* Sc2Ge2S5 [P-3m1], sheet, 1 layer: r2SCAN+rVV10 VBM depth below vacuum 6.2 eV
* AlIn5Te3Se3, sheet: DFT-LDA (remark: doubtful) VBM depth below vacuum 5.7 eV
* Rb2PdC2 [P-3m1], (11-20) surface, 5.3 Å film: HSE06@PBE VBM depth below vacuum 2.2 eV
* ZnMgSe$_{2}$, thin film exposing the (11$\bar{2}$0) face, roughly 10 Å in thickness, outermost Se sites occupied by O: DFT (PBE) VBM depth below vacuum 5.4 eV
* tetragonal Li$_{3}$Cl$_{2}$I [I4/mmm], (110) surface plane, 5.5 Å thick: DFT (PBEsol) VBM depth below vacuum 6.7 eV
* MgO (magnesium oxide), thin film exposing the (0001) face, roughly 11 Å in thickness, outermost Mg sites occupied by Zn: HSE06@PBE VBM depth below vacuum 7.2 eV
* InB2N3, neutral N vacancy in a sheet, 24-atom cell: DFT-LDA (remark: doubtful) VBM depth below vacuum 4.2 eV
* monoclinic Ag$_{3}$CsS$_{2}$ [C2/m], (100) surface plane, 21.9 Å thick: DFT (PBEsol) VBM depth below vacuum 4.0 eV
* monoclinic CdMg$_{5}$O$_{6}$ [C2/m], (100) surface plane, 13.9 Å thick: HSE06@PBE VBM depth below vacuum 5.6 eV
* tetragonal lanthanum vanadate [I4$_{1}$/amd], (100) surface plane, 3.8 Å thick: DFT (PBEsol) VBM depth below vacuum 6.8 eV
* monoclinic PdLaKO$_{3}$ [C2/m], (100) surface plane, 13.0 Å thick: DFT (PBE) VBM depth below vacuum 2.9 eV
* tetragonal AlInSc$_{3}$N$_{5}$ [I4mm], (110) surface plane, 4.4 Å thick: DFT-LDA VBM depth below vacuum 4.0 eV